La4Au2Zn5Ag (Fmm2) / r²SCAN (remark: doubtful: the cell and its end members may not have kept one structure) / E_mix (ref. La2AuAg3 and La2AuZn3, both Pmm2): -4.593 meV atom⁻¹